## gaseous Pt(OH)(dmap)⁺, doublet, cation of: (1-dimethylamino-2-propoxo)(hydroxo)platinum
ωB97X-D3(BJ) results
Pt Hirshfeld charge: 0.65 e
OH group charge (Hirshfeld): -0.16 e
Hirshfeld charge on the 1-dimethylamino-2-propoxo ligand: 0.51 e
Hirshfeld Nα − Nβ for the Pt atom: 0.50
Hirshfeld fragment spin population ρ_spin of the hydroxo ligand: 0.21
Hirshfeld spin population on the 1-dimethylamino-2-propoxo ligand: 0.29

## gaseous Pt(OH)(Me-amd)⁺, doublet, cation of: (N,N'-dimethylacetamidinato)(hydroxo)platinum
ωB97X-D3(BJ) results
Pt Hirshfeld charge: 0.48 e
OH group charge (Hirshfeld): -0.16 e
Hirshfeld charge of the N,N'-dimethylacetamidinate ligand: 0.68 e
Hirshfeld Nα − Nβ for the Pt atom: 0.27
Hirshfeld fragment spin population ρ_spin of the hydroxo ligand: -0.01
Hirshfeld spin population on the N,N'-dimethylacetamidinato ligand: 0.74